DFT results

| crystal | system | functional | remark | result |
|---|---|---|---|---|
| loss of one H atom from adsorbed CH<sub>3</sub>OH to the Mo(110) surface, leaving CH<sub>2</sub>OH* and H*, at a bromine precoverage of 6.2 atoms per nm² | 1.12 nm² cell | harmonic transition-state theory on r²SCAN+rVV10//rev-vdW-DF2 | the same calculation in rev-vdW-DF2 missed its lab check on clean surfaces' barriers | log10 of the forward rate constant in s⁻¹ (200 °C) 2.7; log10 of the forward rate constant in s⁻¹ (300 °C) 4.3; log10 of the forward rate constant in s⁻¹ (400 °C) 5.5; log10 of the backward rate constant in s⁻¹ (300 °C, per site at unit coverages) 3.2 |
| reaction Ir(Me-amd)* + O* → Ir* + CH3NC(CH3)(O)NCH3* on Ir(111) | Me-amd: N,N'-dimethylacetamidinate | harmonic transition-state theory on r²SCAN+rVV10//rev-vdW-DF2 | the same calculation in rev-vdW-DF2 missed its lab check on barriers; the saddle is only one stage's, and another may be higher; DFT didn't follow the whole path | log10 of the forward rate constant in s⁻¹ (200 °C, per site at unit coverages) -6.4; log10 of the forward rate constant in s⁻¹ (300 °C, per site at unit coverages) -3.4; log10 of the forward rate constant in s⁻¹ (400 °C, per site at unit coverages) -1.4; log10 of the backward rate constant in s⁻¹ (300 °C, per site at unit coverages) 8.9 |
| reaction Rh(C2H4)2(acac)* → Rh(CH3C(O)CHC(CH2)O)(C2H4)2* + H* on Rh(111) precovered with 23.5 B per nm² | 1.57 nm² cell, acac: acetylacetonate | harmonic transition-state theory on r²SCAN+rVV10//rev-vdW-DF2 | the same calculation in rev-vdW-DF2 missed its lab check on clean surfaces' barriers; an adsorbed state may be short-lived; the layer has a lower arrangement that the search missed; the search may have missed a lower arrangement of the layer; the slab's lower magnetic state isn't used | log10 of the forward rate constant in s⁻¹ (200 °C) -0.5; log10 of the forward rate constant in s⁻¹ (300 °C) 1.8; log10 of the forward rate constant in s⁻¹ (400 °C) 3.3 |
| the reaction CH3C(C)CH2* → CH2C(C)CH2* + H* on Mo/N-terminated β-Mo2N(001) | - | harmonic transition-state theory on rev-vdW-DF2 | this method missed its lab check on barriers | log10 of the forward rate constant in s⁻¹ (200 °C) 9.9; log10 of the forward rate constant in s⁻¹ (300 °C) 10.4; log10 of the forward rate constant in s⁻¹ (400 °C) 10.7; log10 of the backward rate constant in s⁻¹ (300 °C, per site at unit coverages) 4.9 |
| CH<sub>3</sub>N(CH<sub>2</sub>)CHCHN(CH<sub>3</sub>)CH<sub>3</sub>* -> CH<sub>3</sub>N(CH<sub>2</sub>)CHCHN(CH<sub>2</sub>)CH<sub>3</sub>* + H* on δ-Ni<sub>2</sub>Si(100) with Ni termination, in the b < a < c setting | - | harmonic transition-state theory on r²SCAN+rVV10//rev-vdW-DF2 | the same calculation in rev-vdW-DF2 missed its lab check on barriers | log10 of the forward rate constant in s⁻¹ (200 °C) 7.7; log10 of the forward rate constant in s⁻¹ (300 °C) 8.6; log10 of the forward rate constant in s⁻¹ (400 °C) 9.2; log10 of the backward rate constant in s⁻¹ (300 °C, per site at unit coverages) 8.1 |
| H transfer from adsorbed CH<sub>2</sub>OH to the Si/Ti-terminated C54-TiSi<sub>2</sub>(131) surface (unit cell with a < b < c) to give HCHO* and H* | - | harmonic transition-state theory on optB88-vdW//rev-vdW-DF2 | the same calculation in rev-vdW-DF2 missed its lab check on barriers | log10 of the forward rate constant in s⁻¹ (200 °C) 8.4; log10 of the forward rate constant in s⁻¹ (300 °C) 9.1; log10 of the forward rate constant in s⁻¹ (400 °C) 9.6; log10 of the backward rate constant in s⁻¹ (300 °C, per site at unit coverages) 2.4 |
| SiFN(CH<sub>3</sub>)<sub>2</sub>* → N(CH<sub>3</sub>)<sub>2</sub>* + SiF* on the Si-terminated (10-11) surface of hexagonal MoSi<sub>2</sub> | - | harmonic transition-state theory on rev-vdW-DF2 | this method missed its lab check on barriers; no saddle was found on the path | log10 of the forward rate constant in s⁻¹ (200 °C) 8.1; log10 of the forward rate constant in s⁻¹ (300 °C) 9.2; log10 of the forward rate constant in s⁻¹ (400 °C) 10.0; log10 of the backward rate constant in s⁻¹ (300 °C, per site at unit coverages) 9.0 |
| reaction Rh(acac)(CO)2* → Rh(acac)(CO)* + CO* on Si-terminated MnP-type RhSi(011) (axes b < a < c) | acac: acetylacetonate | harmonic transition-state theory on r²SCAN+rVV10//rev-vdW-DF2 | the same calculation in rev-vdW-DF2 missed its lab check on barriers; a lower path, on which other bonds change too, may exist | log10 of the forward rate constant in s⁻¹ (200 °C) 2.6; log10 of the forward rate constant in s⁻¹ (300 °C) 4.4; log10 of the forward rate constant in s⁻¹ (400 °C) 5.8; log10 of the backward rate constant in s⁻¹ (300 °C, per site at unit coverages) 2.1; log10 of the reaction probability per collision from the gas (300 °C) 0.0 |
| CCHC* → CHC* + C* on Ru(10-15) | - | harmonic transition-state theory on RPBE//rev-vdW-DF2 | - | log10 of the forward rate constant in s⁻¹ (200 °C) 4.7; log10 of the forward rate constant in s⁻¹ (300 °C) 6.2; log10 of the forward rate constant in s⁻¹ (400 °C) 7.3; log10 of the backward rate constant in s⁻¹ (300 °C, per site at unit coverages) -0.8 |
| reaction HN(CH3)2* → N(CH3)2* + H* on Si-terminated ZrSi2(021) (axes c < a < b) | - | harmonic transition-state theory on optB88-vdW//rev-vdW-DF2 | the same calculation in rev-vdW-DF2 missed its lab check on barriers | log10 of the forward rate constant in s⁻¹ (200 °C) 6.8; log10 of the forward rate constant in s⁻¹ (300 °C) 7.9; log10 of the forward rate constant in s⁻¹ (400 °C) 8.6; log10 of the backward rate constant in s⁻¹ (300 °C, per site at unit coverages) -0.9; log10 of the reaction probability per collision from the gas (300 °C) -0.8 |
| MoO<sub>2</sub>Cl<sub>2</sub>_ads → MoO<sub>2</sub>Cl_ads + Cl_ads on silicon-terminated Mo<sub>3</sub>Si(110) | - | harmonic transition-state theory on RPBE//rev-vdW-DF2 | it probably has a faster way to split | log10 of the forward rate constant in s⁻¹ (200 °C) 12.9; log10 of the forward rate constant in s⁻¹ (300 °C) 12.9; log10 of the forward rate constant in s⁻¹ (400 °C) 12.9; log10 of the backward rate constant in s⁻¹ (300 °C, per site at unit coverages) 7.0; log10 of the reaction probability per collision from the gas (300 °C) 0.0 |
| *Ti(NH)Br + *H → *Ti(NH) + *HBr on the mixed N/Ti-terminated TiN(100) surface | - | harmonic transition-state theory on RPBE//rev-vdW-DF2 | freeing the products takes more than this barrier; only an estimate, as no saddle converged; a reactant or product has no intact minimum | log10 of the forward rate constant in s⁻¹ (200 °C, per site at unit coverages) -14.1; log10 of the forward rate constant in s⁻¹ (300 °C, per site at unit coverages) -9.2; log10 of the forward rate constant in s⁻¹ (400 °C, per site at unit coverages) -5.7 |